With DFT-PBEsol, we obtain for CoNiPd [P3m1] a net magnetic moment μ of 0.9 μ_B/atom.
Calculations on CoGe [R-3m] with rev-vdW-DF2 yield a net magnetic moment μ of 0.1 μ_B/atom.
With DFT-PBE, we obtain for MnNbP [Pnma] a net magnetic moment μ of 0.4 μ_B/atom.
Calculations on iron monoboride (FeB) [Pnma] (+2.4% [010] uniaxial strain) with RPBE yield a net magnetic moment μ of 0.5 μ_B/atom. When unstrained FeB (FeB type, Pnma) is measured, the saturation moment per atom is 0.56 μB (bulk magnetic measurements).
Calculations on BiO3Ru [R3m] (lattice parameters set to BiAlO3 values) with DFT-PBE (remark: doubtful) yield a net magnetic moment μ of 0.1 μ_B/atom.
With DFT-PBE, we obtain for HgMn2Pb [P4/mmm] (remark: not the ground state) a net magnetic moment μ of 1.9 μ_B/atom.
With DFT-PBE, we obtain for O6Pb2RuTa [Fm-3m] (under biaxial strain of -3% in the (111) plane, other dimensions fixed) a net magnetic moment μ of 0.1 μ_B/atom.
Calculations on Cl6MnPb [Pmma] with DFT (LDA) yield a net magnetic moment μ of 0.5 μ_B/atom.
With r²SCAN+rVV10, we obtain for Pt2Se4Te2V [P-3m1] ((0001) in-plane biaxial strain of +2%) a net magnetic moment μ of 0.2 μ_B/atom.
Calculations on CCo2FeSn [P4/mmm] ((001) in-plane biaxial strain of +1.5%) with DFT-PBE (remark: doubtful) yield a net magnetic moment μ of 0.5 μ_B/atom.
With DFT-r2SCAN, we obtain for Al2C2La3Mn3 [P-4m2] a net magnetic moment μ of 1.0 μ_B/atom.
With DFT-PBEsol, we obtain for La2ScV [Pmm2] a net magnetic moment μ of 0.8 μ_B/atom.
Calculations on CoRu2 [Fm-3m] (lattice parameters set to CoCu2 values) with DFT-PBEsol yield a net magnetic moment μ of 0.5 μ_B/atom.
Calculations on chromous iodide (CrI2) [P21] with SCAN yield a net magnetic moment μ of 0.0 μ_B/atom.
Calculations on CuF4Mn [Cmmm] (lattice parameters set to MnFeF4 values) with RPBE yield a net magnetic moment μ of 0.7 μ_B/atom.
With vdW-DF-C09, we obtain for FeLiNbO4 [Imma] (applied [100]–[010] shear of +1.5%) a net magnetic moment μ of 0.6 μ_B/atom.
Calculations on NiPd [Pm-3m] with revPBE yield a net magnetic moment μ of 0.5 μ_B/atom.
Calculations on BiCo10Cr5In4 [R-3m] with DFT-PBE yield a net magnetic moment μ of 0.9 μ_B/atom.
Calculations on Al2MnAg [P4/mmm] with DFT-PBEsol yield a net magnetic moment μ of 0.5 μ_B/atom.
Calculations on Cr3O6Sr [C2/m] with PBE+U yield a net magnetic moment μ of 0.8 μ_B/atom.
With DFT-PBEsol, we obtain for CoNiIn2 [P4/mmm] a net magnetic moment μ of 0.2 μ_B/atom.
Calculations on Ba2O6RuV [P4/mmm] (+2% [110] uniaxial strain) with DFT-PBE yield a net magnetic moment μ of 0.1 μ_B/atom.
Calculations on Mn4Si2V [P42nm] with DFT-PBE yield a net magnetic moment μ of 0.0 μ_B/atom.
Calculations on Gd2AgGe3 [Fmmm] with PBE+U yield a net magnetic moment μ of 0.0 μ_B/atom.
Calculations on Mn4Al3B2 [P4/mmm] with DFT-PBE yield a net magnetic moment μ of 0.5 μ_B/atom.
With DFT-r2SCAN, we obtain for Co4GePt [P-6m2] a net magnetic moment μ of 1.2 μ_B/atom.
Calculations on MnCoAsCl [P3m1] (at 4 GPa) with optB86b-vdW yield a net magnetic moment μ of 0.6 μ_B/atom.
With DFT-PBEsol, we obtain for Nb2O8TaV [Cmm2] a net magnetic moment μ of 0.3 μ_B/atom.
With DFT-PBE, we obtain for ReS4W [P-6m2] (at a pressure of 1 GPa) a net magnetic moment μ of 0.1 μ_B/atom.
With DFT (LDA), we obtain for Cl2MnS4Sc2 [I4/mmm] a net magnetic moment μ of 0.3 μ_B/atom.
With DFT-r2SCAN, we obtain for perovskite lutetium chromite (remark: not the ground state) a net magnetic moment μ of 0.6 μ_B/atom.
With AM05, we obtain for CsCl-type FeV a net magnetic moment μ of 0.4 μ_B/atom. When FeV (Pm-3m) is measured, the saturation moment per atom is 0.49 μB (CuZn type, 0 K, ordered state).